DFT results

With HSE06 hybrid DFT, we obtain for Sr2HgAsSb (space group Cmc2_1) an atomic volume of 31.3 Å^3/atom.